Calculated properties

At the linear response in PBEsol level, BaRu2P2 (I4/mmm) shows an electron-phonon coupling constant of 0.21.
At the linear response in PBEsol level, LiRh₂Ge (No. 225) shows an electron-phonon coupling constant of 0.12.
At the linear response in PBEsol level, BaLa₃Bi₄ (No. 221) shows an electron-phonon coupling constant of 0.29.
At the linear response in PBEsol level, Zr₃Ga (No. 221) shows an electron-phonon coupling constant of 0.43.
According to linear response in PBEsol, In2Pb4Sn (R-3m) has an electron-phonon coupling constant of 1.31.
At the linear response in PBEsol level, SrSn₂ (No. 194) shows an electron-phonon coupling constant of 0.57.
At the linear response in PBEsol level, BaMg (No. 221) shows an electron-phonon coupling constant of 0.38.
At the linear response in r2SCAN level, Zr₂ReTc₃ (No. 166) shows an electron-phonon coupling constant of 1.73.
At the linear response in PBEsol level, Ir2BeSi (Fm-3m) shows an electron-phonon coupling constant of 0.27.
At the linear response in PBEsol level, CaIrP (No. 198) shows an electron-phonon coupling constant of 0.27.
At the linear response in PBEsol level, RaAg₂Tl (No. 51) shows an electron-phonon coupling constant of 0.50.
According to linear response in PBEsol, MgNb₂MoH₄ (No. 123) has an electron-phonon coupling constant of 0.46.
According to linear response in PBEsol, RaNbO₃ (No. 166) has an electron-phonon coupling constant of 0.25.
According to linear response in PBEsol, PdAu₂ (No. 139) has an electron-phonon coupling constant of 0.11.
At the linear response in r2SCAN level, LaYSn₆ (No. 225) shows an electron-phonon coupling constant of 1.06.
At the linear response in PBEsol level, Ti2Ta2Cu3 (P6/mmm) shows an electron-phonon coupling constant of 0.60.
According to linear response in PBEsol, SrAu (No. 63) has an electron-phonon coupling constant of 0.25.
At the linear response in PBEsol level, NaBa (No. 221) shows an electron-phonon coupling constant of 0.34.
At the linear response in PBEsol level, LaAgBi2 (P4/nmm) shows an electron-phonon coupling constant of 0.37.
At the linear response in PBEsol level, BaRh₂Ge₂ (No. 139) shows an electron-phonon coupling constant of 0.18.
According to linear response in PBEsol, ZrCd (P4/nmm) has an electron-phonon coupling constant of 0.57.
At the linear response in PBEsol level, Zr₃NbGa₂ (No. 164) shows an electron-phonon coupling constant of 0.69.
According to linear response in r2SCAN, Rh3Be2 (I4/mmm) has an electron-phonon coupling constant of 0.51.
At the linear response in PBEsol level, BaSrPt (R3m) shows an electron-phonon coupling constant of 0.14.
At the linear response in PBEsol level, YRh6Si3B (P-6m2) shows an electron-phonon coupling constant of 0.28.
At the linear response in PBEsol level, ordered Na₀.₂Li₀.₈ (No. 166) shows an electron-phonon coupling constant of 0.31.
According to linear response in PBEsol, Mo5Re3 (P-4m2) has an electron-phonon coupling constant of 1.19.
According to linear response in PBEsol, NbMoN (No. 129) has an electron-phonon coupling constant of 0.42.
At the linear response in PBEsol level, Li₂PtAl (No. 216) shows an electron-phonon coupling constant of 0.35.
At the linear response in PBEsol level, LiRu₂Rh₂ (No. 166) shows an electron-phonon coupling constant of 0.29.
At the linear response in PBEsol level, AcTh₂BiSb₂ (No. 164) shows an electron-phonon coupling constant of 0.27.
At the linear response in r2SCAN level, Hf₃W₂ReGe₃ (No. 38) shows an electron-phonon coupling constant of 1.04.